Computed values

[HSE] D019 WIr3 [P63/mmc, #194], +1.6% isotropic strain within the (11-20) plane: DOS within ~0.2 eV of E_F = 0.460 states/eV per atom